DFT results

Neutral interstitial H in zincblende gallium monoarsenide (cell size N_atoms = 32) was studied in LDA (remark: doubtful), where its total spin magnetic moment of the cell equals 0.001 Bohr magnetons and its largest local magnetic moment (spin contribution) equals 0.000 Bohr magnetons.